Crystal & Space group & System & Theory & Remark & Result \\
\hline
Sc$_7$Co$_2$Se$_2$ (scandium cobalt selenide) & Imm2 & vanadium atom occupying a Sc lattice site (next to 3 Se), 1 in 21 & r2SCAN meta-GGA & - & lattice parameter a 3.548 Å; cell length b 13.94 Å; unit-cell edge length c 8.565 Å; average bond length at the dopant site (3 nearest neighbors) 2.793 Å; relative change in volume per atom -0.957 % \\
intermetallic La$_2$CrGa$_6$ & Fm$\bar{3}$m & - & DFT (PBEsol) & not the ground state; without LO-TO splitting & highest Γ-point phonon frequency 251 cm-1 \\
K2GeF6 & Fm-3m & (110) surface, 8.7 Å film & r²SCAN+D3(BJ) & - & specific surface energy 0.3 J m⁻² \\
Li2Mg2BiAs & P-4m2 & - & r2SCAN meta-GGA & - & compression modulus 42 GPa \\
Ca2MnBr6 & - & neutral Mn-on-Ca antisite in a sheet, 27-atom cell & HSE06 hybrid DFT & - & theoretical widest gap in the density of states around E$_F$ 4.752 eV; theoretical occupied-unoccupied gap 4.752 eV; total spin moment m$_s$ of the cell 20 μB; largest local magnetic moment (spin contribution) 4.691 μB \\
Y$_3$Sc$_5$N$_8$ (yttrium scandium nitride) & Cm & - & r2SCAN meta-GGA & - & lattice parameter a 21.58 Å; cell length b 3.291 Å; unit-cell edge length c 5.704 Å \\
MoSi2-type Ti$_2$Pd & - & Cd atom occupying a Ti lattice site, 1 in 18 & r²SCAN+D3(BJ)+SOC & doubtful: it includes the strain energy of another functional's geometry & substitutional energy 0.9 eV \\
RbSnCl3 & P21/m & (100) surface, 11.0 Å film & HSEsol & - & ionisation energy 6.6 eV \\